At the B3LYP-D4/C-PCM level, the second intermediate in the aqueous cleavage of the Ge-Ge bond of Ge(OGeH3)3-GeH3 (a cluster model of germanium under its native oxide) by water (3 further explicit waters, in pure water, associative path; at this point: with the bond broken and a new group on the center) shows a Ge-Ge bond distance (bond to the leaving group) of 4.302 Å.
According to harmonic transition-state theory on optB88-vdW//rev-vdW-DF2, splitting of CH3N(CH2)CH2C(CH3)(O)O* into co-products CH3N(CH2)CH2* and CH3C(O)O* on the (111) face of copper (remark: the same calculation in rev-vdW-DF2 missed its lab check on barriers) has a log10 of the rate constant of the forward reaction in s⁻¹ at 200 °C of 8.5, a log10 of the rate constant of the forward reaction in s⁻¹ at 300 °C of 9.5, a log10 of the rate constant of the forward reaction in s⁻¹ at 400 °C of 10.2 and a log10 of the reverse rate coefficient in s⁻¹ per surface site at 300 °C, for unit coverages of the reacting species of 3.2.
At the r2SCAN level, an interstitial H2O (molecular or as 2 OH) in low-density amorphous InGaZnO4 (ρ = 5.53 g/cm³) (at a site beside a void where it rests at charge 0 as two hydroxyls, with O bonded to Ga at 1.94 Å, In at 2.27 Å, and O bonded to Zn at 1.94 Å, In at 2.09 Å, Fermi level at the conduction band minimum, against water vapour) (remark: a learned potential made the glass; not checked against measurements, and a related check on crystals missed; without dispersion; one site in one model) shows a ΔEf (charge 0) of -1.62 eV.
According to scalar-relativistic ωB97M-V, a pair of neutral Al and Rb atoms in vacuum (lowest electronic state found, relative to the separate atoms) (remark: not checked against measurements) has an E_int at R = 0.2 Å of 9111.3 eV, an E_int at R = 0.25 Å of 5679.0 eV, an E_int at R = 0.3 Å of 3699.9 eV, an E_int at R = 0.35 Å of 2526.6 eV, an E_int at R = 0.4 Å of 1803.5 eV and an E_int at R = 0.45 Å of 1335.1 eV.
According to binary-encounter-Bethe (BEB) theory on Hartree-Fock orbitals with an ωB97M-V threshold, gaseous SnH(NH2)2 (name: diamidohydridotin) (remark: not checked against measurements) has a total EI cross section (8 eV) of 0.0699 Å², a total EI cross section (10 eV) of 0.401 Å², a total EI cross section (12 eV) of 0.906 Å², a total EI cross section (15 eV) of 2.12 Å², a total EI cross section (20 eV) of 4.21 Å² and a total EI cross section (30 eV) of 7.08 Å².
According to RPBE//r²SCAN+rVV10, the etch reaction 1/2 In2O3(s) + 3 HCl(g) + NH3(g) → InCl3(NH3)(g) + 1.5 H2O(g) of bulk In2O3 [Ia-3] (remark: only r2SCAN+rVV10 has a lab check's verdict; the last uptake includes an O atom's return to its site) has an energy change of the overall reaction per etched atom of -2.19 eV.
According to optB88-vdW//rev-vdW-DF2, the (101) surface of TiSi [Pnma] (outer planes as cut: TiSi/Ti/Ti/TiSi at depths of 0.0/1.0/1.4/2.4 Å, axes: 6.5 × 3.6 × 5.0 Å) (remark: not checked against measurements) has a WF of 4.42 eV.
According to harmonic transition-state theory on RPBE//rev-vdW-DF2, the surface reaction Mo(C6H6)(ads) → Mo(ads) + C6H6(ads) on Mo(110) (O precoverage 10.7 nm⁻²) (1.12 nm² cell) (remark: the layer rearranges into a higher form than its reference, and a lower one may exist; the layer has a lower arrangement that the search missed; only an estimate, as no saddle converged) has a log10 of the reverse rate coefficient in s⁻¹ per surface site at 300 °C, for unit coverages of the reacting species of 9.6.